First-principles data

## amorphous InGaO_x (In/Ga = 1/5), O atom (bonded to 4 Ga; 3.05 Å from the defect) at an O vacancy holding two H (charge +2; as one H on metal and a hydroxyl; the missing O was bonded to 3 Ga; nearest metals Ga at 2.0 Å, Ga at 2.2 Å, Ga at 2.6 Å, Ga at 3.2 Å and Ga at 3.4 Å)
r2SCAN meta-GGA results
remark: not checked against measurements; a learned potential made the glass; without the cell's charged background, about 0.2 eV higher per unit of positive charge; with the core hole its sign may differ
initial-state O 1s binding-energy shift (relative to its element's mean in the defect-free film): 0.26 eV
initial-state O 1s binding-energy shift (relative to the same atom without the defect): 0.02 eV

## dimerized Si(100) (2×1) fully covered by OH/H pairs, one per dimer, with the OH groups in line along one side of the row, C atom (in C5H9N2, which has no bond to the surface; bonded to H, C and N; one of 2 alike) of reacted 1,3-dimethylimidazol-2-ylidene (turned into C5H9N2 (with H from the slab, with no bond to the surface)), adsorbed at an areal density of 0.85/nm²
HSE06 ΔSCF on r²SCAN+rVV10 geometries results
remark: other products may be lower; less sure, as electrons probably drifted into a level that the hole pulls down
core-level C 1s binding energy (from the vacuum level of the adsorbate-free surface, calibrated to one measured line): 291.79 eV